{"compound": "β-Si3N4(0001) (6.0 NH2/nm², 6.0 NH/nm²)", "system": "Ti atom (in C4H14N3Ti; bonded to 3 N, and to N of the surface) of the adsorbed product of the step N-Ti(NMe2)3* + NH3 → N-Ti(NH2)(NMe2)2* + HNMe2 (earlier: Ti(NMe2)4 binds at N-H and loses NMe2 as HNMe2), 0.67 nm⁻² coverage", "method": "r²SCAN on r²SCAN+rVV10 geometries", "remark": "the product may have lower forms; less sure, as electrons probably drifted into a level that the hole pulls down", "final-state partial charge on Ti from Bader analysis, including the charge of the core hole [e]": 1.80, "adsorbate Bader electron gain in the core-hole state (overstates charge transfer)": 0.39}
{"compound": "anatase titanium dioxide", "space_group": "I41/amd", "system": "Ca_Ti defect", "method": "r²SCAN with HSE06 band edges", "remark": "a charge may not be stable; a further charge may be stable", "maximum stable charge state, q_max [e]": 2, "lower limit of the stable charge states [e]": -2}
{"compound": "the gas-phase reaction NH3 + cyclo[OSiH2OSiH2] → NH2SiH2OSiH2OH", "system": "second reactant: a molecular model of a siloxane ring of two Si; surface modeled: silica", "method": "PW6B95-D3(BJ)//ωB97X-D3(BJ)", "remark": "not checked against measurements", "ΔHr(T = 298 K) [kJ/mol]": -76.1}
{"compound": "bcc niobium", "system": "V_Nb defect, at the global minimum of its migration energy profile", "method": "DFT (PBEsol)", "remark": "this method missed its lab check", "V_rel [Å³]": -7.7}
{"compound": "Ir interstitial in carbon-doped oxide (SiCOH) with CH3:Si = 2:3", "system": "charge state -1, EF at midgap, averaged over the lowest-energy site of each cell", "method": "PBEsol on r²SCAN geometries", "remark": "not checked against measurements; the glass is a bond-switching model", "formation energy with μ_Ir = E(bulk Ir) [eV]": 4.75, "insertion energy relative to an isolated Ir atom [eV]": -3.63}
{"compound": "Ru (0001), bare", "system": "reaction Ru(tmm)(CO)3 → C7H5O3Ru* + H* (by C-H scission; Ru(tmm)(CO)3 = tricarbonyl(trimethylenemethane)ruthenium) at a full inhibitor layer of ethanethiol (bound by EtSH → C2H5S* + ½ H2; 6.3 per nm²), less one molecule per cell,, in-plane cell area 1.57 nm²", "method": "rev-vdW-DF2//r²SCAN+rVV10", "remark": "not checked against measurements; the inhibitors move aside, over an unknown barrier", "ΔEr for forming the adsorbed products from the non-interacting reactants [eV]": 0.74}
{"compound": "Sb_2/NH-TiN(111) (full NH layer on the next N sites)", "system": "lowest-energy isomer identified, without surface reaction", "method": "DFT (PBEsol)", "remark": "the same calculation in r2SCAN+rVV10 missed its lab check; an idealized termination", "binding energy per atom relative to isolated adatoms (positive = bound) [eV]": 1.59, "energy required to detach a single atom from the cluster onto the bare surface as an isolated adatom [eV]": 3.18, "per-atom atomization energy of the supported cluster, to free atoms and the bare surface [eV]": 1.95}
{"compound": "gas-phase ion-pair formation e⁻ + iPrNH2 → CH3CHNH2⁺ + CH3⁻ + e⁻", "system": "parent molecule: isopropylamine", "method": "CCSD(T)//ωB97X-D3(BJ)", "remark": "not checked against measurements", "thermochemical threshold Eth(0 K) [eV]": 9.13}
{"compound": "diamond cubic silicon", "space_group": "Fd-3m", "system": "Ag_Si defect, charge -1, spin 1, about C3v symmetry, nucleus: Ag with 4 Si at 2.41 to 2.46 Å, part of the defect and with the most spin", "method": "r²SCAN on HSE06 geometries", "remark": "transition-metal guests' couplings missed their lab check; the ground state is unsure; the orbital term is left out, and may be large", "axial component b of the ¹⁰⁷Ag hyperfine tensor (A∥ = A_iso + 2b) [MHz]": 8.32}
{"compound": "a 2-atom Ir cluster on hydroxylated monoclinic HfO2(-111), with 2.3 terminal OH and 2.3 bridging OH per nm²", "system": "lowest form found, including any reaction with the surface", "method": "rev-vdW-DF2", "remark": "the same calculation in r2SCAN+rVV10 missed its lab check; it reacts with the surface, and a lower structure may well be missing", "binding energy per atom relative to isolated adatoms (positive = bound) [eV]": 0.66, "energy per atom above the bulk-metal reference [eV]": 3.33, "per-atom atomization energy of the supported cluster, to free atoms and the bare surface [eV]": 4.38}
{"compound": "polar Pca2₁ phase of HfO2 with 6.25 cat.% Al and compensating vacancies on 1.56% of O sites, the Al filling adjacent cation planes perpendicular to b in turn", "system": "stress-free Hf30Al2O63 supercell, uniform polarization switching through the Pbcm phase, oxygen passing through the cation planes", "method": "DFT (r2SCAN)", "remark": "not checked against measurements", "energy barrier to polarisation reversal, ΔEb [meV per formula unit]": 187.4, "end-point energy difference of the switching path (final minus initial) at fixed dopant arrangement [meV per formula unit]": 0.0, "half of the polarisation reversal 2P_s along the c-axis [μC cm⁻²]": 76.1}
{"compound": "zinc-blende gallium arsenide", "space_group": "F-43m", "system": "B_As defect, ground-state configuration in each charge state", "method": "DFT (r2SCAN)", "relaxation volume in charge state 0 [Å³]": -18.5, "dE_f/dε for biaxial strain in the (001) plane, tension positive, q = 0 [meV/%]": 96, "rate of change of the formation energy with uniaxial-stress tensile strain along [110], q = 0, lowest value over orientations [meV/%]": 6, "dE_f/dε for uniaxial stress ∥ [110] (ε > 0 in tension, q = 0, max. over orientations) [meV/%]": 88}
{"compound": "bare Mo(110)", "system": "reaction [C6H5N]H* + TaCl5 → [C6H5N]TaCl4* + HCl at a full inhibitor layer of aniline (bound by aniline → C6H6N* + ½ H2; 2.6 per nm²), 1.54 nm² cell", "method": "r²SCAN+rVV10", "reacting H–Cl bond distance at the saddle point [Å]": 1.44, "reacting Ta–N bond distance at the saddle point [Å]": 1.90, "reacting N–H bond distance at the saddle point [Å]": 1.53, "reacting Ta–Cl bond distance at the saddle point [Å]": 3.79}
{"compound": "monoclinic (P21/c) HfO2 with Lu on 18.8% of the cation sites and compensating vacancies on 4.69% of the O sites", "system": "stress-free, one quasi-random Hf26Lu6O61 cell", "method": "DFT (r2SCAN)", "remark": "not checked against measurements; the polar phase is strongly distorted; a more distorted form of the stress-free polar phase is lower", "relative energy with respect to the ferroelectric Pca2_1 phase [meV per formula unit]": -31.5}
{"compound": "polar orthorhombic (Pca21) Hf0.5Zr0.5O2 with Ti on 3.12% of the cation sites", "system": "0 GPa, Zr16Hf15TiO64 quasirandom supercell, single configuration", "method": "DFT (LDA)", "remark": "not checked against measurements", "calculated bandgap (counting any defect levels) [eV]": 3.05}
{"compound": "fifth transition state in the aqueous cleavage of the Si-N bond of Si(NH2)F2-NH2 (a cluster model of silicon nitride) by H3PO4", "system": "3 further explicit waters, etchant at 1 mol/L, associative path; at this point: 2 H transfers", "method": "B3LYP-D4/C-PCM", "silicon–nitrogen separation along the bond to the leaving group [Å]": 1.911, "imag. freq. (abs. value) [cm⁻¹]": 491}